MS1 predicts that GeSi$_{3}$Ti$_{4}$Zr$_{4}$ [I4mm, no. 107] (remark: doubtful: it includes the strain energy of another functional's geometry) has an excess enthalpy over a mechanical mixture of P4/nmm ZrTiSi and P4/nmm ZrTiGe of 0.158 meV atom⁻¹.